Calculated properties

## F₇N₂O₂RbZn₂ (space group C2/m)
HSE06+D3 results
magnetic moment per atom: 0.00 μB/atom

## AlSbTeZn (space group P3m1)
r2SCAN+rVV10 results
magnetic moment per atom: 0.00 μB/atom

## Br₄H₂SeZn₄ (space group Cmc2₁)
DFT-HSE06 results
magnetic moment per atom: 0.00 μB/atom

## AgBaCuGeTe₄ (space group P3₁)
DFT-r2SCAN results
magnetic moment per atom: 0.00 μB/atom

## Li4Zr5N7 (space group P-3m1)
DFT-r2SCAN results
magnetic moment per atom: 0.00 μB/atom

## K2GeH2 (space group P-1)
DFT-r2SCAN results
magnetic moment per atom: 0.00 μB/atom

## BF₇OS (space group P3m1)
rev-vdW-DF2 results
magnetic moment per atom: 0.00 μB/atom

## SrCa2Co3N3 (space group Cmmm)
DFT-r2SCAN results
magnetic moment per atom: 0.00 μB/atom